Calculated properties

Mg3 O5 Zn2 (space group C2/m, monoclinic); GGA-PBEsol; G_VRH 99.29 GPa; Young's modulus (Voigt–Reuss–Hill average) 249.4 GPa
C2 Nb1 Ta1 (space group R-3m, rhombohedral), neutral point defect V_C, 28-atom cell, from the pure elements; GGA-PBEsol; E_form 0.31 eV
Mo1 Se4 Ta1 (space group Cm, monoclinic), 2D sheet, 2 layers; r²SCAN+D3(BJ); work function Φ 5.63 eV
Y3Au2 (space group P4/mbm), (100) surface, 12.1 Å film; GGA-PBEsol; surface energy σ 1.28 J/m^2
1T-HfS2 (space group P-3m1, trigonal), 2D sheet, 2 layers; GGA-PBE; electron affinity χ 5.16 eV
As2 Ga1 In2 Sb1 (space group P3m1, trigonal), neutral point defect V_Sb, 24-atom cell, from the pure elements; PET-OMat-S (machine-learned potential); E_form 1.40 eV
Ga8 Se7 Te1 (space group P3m1, trigonal), neutral point defect V_Ga (site 1 of 8), 48-atom cell; PBE+D3(BJ) (remark: doubtful); total spin moment m_s of the cell 0.240 μ_B; max. atomic spin moment m_s 0.011 μ_B
C (space group I41/amd), neutral H interstitial, under -1% of biaxial strain in the (001) plane, 32-atom cell, from the pure elements; r²SCAN (remark: doubtful: it includes the strain energy of another functional's geometry); E_form 5.75 eV